[r2SCAN ΔSCF on r2SCAN+rVV10 geometries] bare a-InGaZnO4, surface Ga atom (bonded to 3 O, and to Cl of the adsorbate; 1.1 Å below the adsorbate-free surface's top heavy atom) beside reacted SiCl4 (split into Cl3Si (on O and Zn) and Cl (on Ga)), coverage 0.86 per nm² (remark: its lab check passed, but had no case like this; one small patch, and a learned potential made the glass; other products may be lower): core-level Ga 2p3/2 binding-energy shift (relative to the substrate's own line) = 0.67 eV, initial-state part of the Ga 2p3/2 shift (relative to the substrate's own line) = 0.38 eV, final-state (screening) part of the Ga 2p3/2 shift (relative to the substrate's own line) = 0.29 eV